C on N's site next to a vacancy of N in BN (space group F-43m) (charge -1, spin 1/2, about Cs symmetry) was studied in PBEsol on HSE06 geometries, where its sum of B atomic spin populations equals 0.83 electrons, its sum of C atomic spin populations equals 0.00 electrons and its sum of N atomic spin populations equals 0.16 electrons.